Simulation summary

CuSe3Br (space group Pmna) by SCAN -> theoretical direct gap Eg^dir 1.40 eV
Pb5S2I6 (space group C2/m) by SCAN -> theoretical direct gap Eg^dir 2.03 eV [measured: optical gap = 2.0 eV (approximate value, reflection spectra)]